DFT results

1. cubic yttrium sesquioxide, (Si_Y–Oᵢ) defect complex, charge -1, C1 symmetry, local vibrational mode: the 3rd highest of 5 found about its light atoms, mainly a stretch of O-Si: PBEsol at r2SCAN's lattice (remark: its lab check passed, but had no case like this) harmonic wavenumber 844 cm-1
2. Pt monomer at an A step (square microfacet) on Os(0001): transition-state theory on PBEsol with r2SCAN+rVV10's prefactor (remark: the same calculation in r2SCAN+rVV10 missed its lab check on barriers) rate per path of hopping on the terrace (25 °C) 370000 s⁻¹, rate per path of hopping on the terrace (100 °C) 8.5e+06 s⁻¹, rate per path of hopping on the terrace (250 °C) 3e+08 s⁻¹, rate per path of hopping on the terrace (400 °C) 2.2e+09 s⁻¹